DFT results

| Crystal | Space group | Method | Remark | Result |
|---|---|---|---|---|
| orthorhombic C$_{6}$FN$_{2}$OS$_{4}$ | Cmc2$_{1}$ | r2SCAN+rVV10 | - | highest phonon frequency 1557 cm-1; mean phonon frequency 600 cm-1; Debye temperature of the mean phonon frequency 1151 K; widest phonon gap 126 cm-1; zero point energy 111.6 meV/atom; isochoric specific heat at 298 K 0.770 J/(g K) |
| perovskite CaH$_{3}$Rb | - | DFT-r2SCAN | - | highest phonon frequency 1326 cm-1; highest longitudinal phonon frequency at gamma 1231 cm-1; mean phonon frequency 478 cm-1; Debye temperature of the mean phonon frequency 917 K; widest phonon gap 393 cm-1; zero point energy 88.9 meV/atom |
| monoclinic AlCaO$_{6}$ScSi | C2 | DFT-r2SCAN | - | highest phonon frequency 1048 cm-1; highest longitudinal phonon frequency at gamma 1048 cm-1; mean phonon frequency 449 cm-1; Debye temperature of the mean phonon frequency 861 K; widest phonon gap 89 cm-1; zero point energy 83.5 meV/atom |
| farringtonite-type Co$_{3}$O$_{8}$P$_{2}$ | P2$_{1}$/c | r2SCAN+U | - | highest phonon frequency 1159 cm-1; highest longitudinal phonon frequency at gamma 1154 cm-1; mean phonon frequency 463 cm-1; Debye temperature of the mean phonon frequency 887 K; widest phonon gap 305 cm-1; zero point energy 86.0 meV/atom |
| cubic Au$_{3}$Ho$_{3}$Sb$_{4}$ | I-43d | DFT-r2SCAN | - | highest phonon frequency 176 cm-1; mean phonon frequency 102 cm-1; Debye temperature of the mean phonon frequency 196 K; widest phonon gap 0 cm-1; zero point energy 19.0 meV/atom; isochoric specific heat at 298 K 0.155 J/(g K) |
| tetragonal AsNiRh | P4/nmm | DFT-r2SCAN | - | highest phonon frequency 317 cm-1; mean phonon frequency 181 cm-1; Debye temperature of the mean phonon frequency 347 K; widest phonon gap 0 cm-1; zero point energy 33.6 meV/atom; isochoric specific heat at 298 K 0.295 J/(g K) |
| monoclinic Ca$_{2}$FeNbO$_{6}$ | P2$_{1}$/c | r2SCAN+U | - | highest phonon frequency 791 cm-1; mean phonon frequency 337 cm-1; Debye temperature of the mean phonon frequency 646 K; widest phonon gap 140 cm-1; zero point energy 62.6 meV/atom; isochoric specific heat at 298 K 0.606 J/(g K) |
| orthorhombic B$_{2}$FeMn | Amm2 | DFT-r2SCAN | - | highest phonon frequency 807 cm-1; mean phonon frequency 424 cm-1; Debye temperature of the mean phonon frequency 814 K; widest phonon gap 127 cm-1; zero point energy 78.9 meV/atom; isochoric specific heat at 298 K 0.531 J/(g K) |
| cubic MoW$_{7}$ | Im-3m | DFT-r2SCAN | - | highest phonon frequency 249 cm-1; mean phonon frequency 168 cm-1; Debye temperature of the mean phonon frequency 322 K; widest phonon gap 9 cm-1; zero point energy 31.2 meV/atom; isochoric specific heat at 298 K 0.136 J/(g K) |
| SrMgCr(PO4)2 | P-1 | r2SCAN+U | - | highest phonon frequency 1167 cm-1; highest longitudinal phonon frequency at gamma 1166 cm-1; mean phonon frequency 462 cm-1; Debye temperature of the mean phonon frequency 887 K; widest phonon gap 238 cm-1; zero point energy 86.0 meV/atom |
| cubic AlAuHf | F-43m | DFT-r2SCAN | - | highest phonon frequency 299 cm-1; highest longitudinal phonon frequency at gamma 263 cm-1; mean phonon frequency 172 cm-1; Debye temperature of the mean phonon frequency 330 K; widest phonon gap 84 cm-1; zero point energy 32.0 meV/atom |
| Ta3B4 | Immm | DFT-r2SCAN | - | highest phonon frequency 780 cm-1; mean phonon frequency 416 cm-1; Debye temperature of the mean phonon frequency 798 K; widest phonon gap 239 cm-1; zero point energy 77.3 meV/atom; isochoric specific heat at 298 K 0.209 J/(g K) |
| trigonal SSeW | P-3m1 | r2SCAN+rVV10 | - | highest phonon frequency 431 cm-1; mean phonon frequency 236 cm-1; Debye temperature of the mean phonon frequency 452 K; widest phonon gap 0 cm-1; zero point energy 43.9 meV/atom; isochoric specific heat at 298 K 0.225 J/(g K) |
| monoclinic Bi$_{2}$Gd$_{3}$O$_{8}$ | Cm | DFT-r2SCAN | has imaginary modes; may be too low, without LO-TO splitting | highest phonon frequency 607 cm-1 |
| GaAsSeS3 | P1 | r2SCAN+rVV10 | - | highest phonon frequency 416 cm-1; highest longitudinal phonon frequency at gamma 415 cm-1; mean phonon frequency 210 cm-1; Debye temperature of the mean phonon frequency 403 K; widest phonon gap 38 cm-1; zero point energy 39.1 meV/atom |
| hexagonal Si$_{2}$W | P6$_{2}$22 | DFT-r2SCAN | may be too low, without LO-TO splitting | highest phonon frequency 460 cm-1 |